First-principles data

Compound; Space group; Method; Result
FeTiF6; P-1; r²SCAN+U; hole mass (at 34° from the normal to the ab plane) 8.3 m_e
monoclinic YNb(PO4)2(SO4); Cc, #9; r2SCAN; distance to the next valence band 0.18 eV
α-LuAlB4; -; r2SCAN; "absorption of a small sphere in water (400 to 700 nm) 17 μm²/μm³; absorption of a small sphere in water (700 to 1350 nm) 6.1 μm²/μm³"
orthorhombic La3Sb2As; Immm, #71; r²SCAN+rVV10; "absorption of a small sphere in water (400 to 700 nm) 11 μm²/μm³; absorption of a small sphere in water (700 to 1350 nm) 4.8 μm²/μm³"